Calculated properties

Zr–O bond cleavage in Zr(OH)3-OZr(OH)3 (a cluster model of ZrO2) by HF2⁻ in aqueous solution (6 further explicit waters, etchant at 1 mol/L, a path on which the metal first binds the new group) was studied in PBE0-D3(BJ)/SMD//B3LYP-D4 (remark: this method missed its lab check; includes the metal's uptake of water; the metal may hold too few waters; forms with a further bridge, which can be much lower, were left out), where its Gibbs energy of the product complex relative to the separated reactants (25 °C) equals -105.3 kJ/mol. Within r²SCAN-D4/SMD//B3LYP-D4, Sn–O bond cleavage in Sn(OH)2F-OSn(OH)3 (a cluster model of SnO2) by H2O2 in aqueous solution with the reagent's O–O bond left intact (3 further explicit waters, etchant at 1 mol/L, a path on which the metal first binds the new group) (remark: this method missed its lab check; includes the metal's uptake of water; the metal may hold too few waters; forms with a further bridge, which can be much lower, were left out) is found to have a Gibbs energy of the product complex relative to the separated reactants (25 °C) of -80.7 kJ/mol. the aqueous cleavage of the Si-H bond of Si-H on the dimer of a nine-atom cage cut from Si(100) and capped with H (a cluster model of silicon) by HF with H3O⁺ (3 further explicit waters, etchant at 1 mol/L, its parts already together, direct path with no adduct) was studied in ωB97M-V/C-PCM//B3LYP-D4 (remark: this method missed its lab check; a structure keeps a stray imaginary mode), where its Gibbs energy of the product complex relative to the separated reactants (25 °C) equals -31.5 kJ/mol. Within ωB97M-V/SMD//B3LYP-D4, the aqueous cleavage of the Sn-O bond of Sn(OH)3-OZn(OH)(H2O)2 (a cluster model of an oxide of In, Ga, Zn or Sn, such as IGZO or ITO) by HF with H3O⁺ (3 further explicit waters, etchant at 1 mol/L, its parts already together, a path on which the metal first binds the new group) (remark: this method missed its lab check; includes the metal's uptake of water; the metal may hold too few waters; forms with a further bridge, which can be much lower, were left out) is found to have a Gibbs energy of the product complex relative to the separated reactants (25 °C) of -182.6 kJ/mol. Ge–O bond cleavage in Ge(OH)-OGeOH (a cluster model of GeO) by OH⁻ in aqueous solution (3 further explicit waters, etchant at 1 mol/L, associative path) was studied in ωB97M-V/C-PCM//B3LYP-D4 (remark: this method missed its lab check), where its Gibbs energy of the product complex relative to the separated reactants (25 °C) equals -55.4 kJ/mol. Within ωB97M-V/SMD//B3LYP-D4, the aqueous cleavage of the Si-N bond of Si(NHSiH3)(NH2)2-NHSiH3 (a cluster model of silicon nitride) by F⁻ with NH4⁺ (3 further explicit waters, etchant at 1 mol/L, its parts already together, associative path) (remark: this method missed its lab check) is found to have a Gibbs energy of the product complex relative to the separated reactants (25 °C) of -41.2 kJ/mol. the Ge-Ge bond oxidation of GeH(OH)2-GeH3 (germanium cluster model) by H2O2 with HF in aqueous solution (3 further explicit waters, etchant at 1 mol/L, its parts already together, multistep oxidation) was studied in ωB97M-V/C-PCM//B3LYP-D4 (remark: this method missed its lab check), where its Gibbs energy of the product complex relative to the separated reactants (25 °C) equals -362.8 kJ/mol. Within ωB97M-V/SMD//B3LYP-D4, the aqueous cleavage of the Si-O bond of Si-OH at a corner of the cube Si8O12, whose other corners bear H (a cluster model of SiO2) by water (3 further explicit waters, in pure water, associative path) (remark: this method missed its lab check) is found to have a Gibbs energy of the product complex relative to the separated reactants (25 °C) of 16.7 kJ/mol.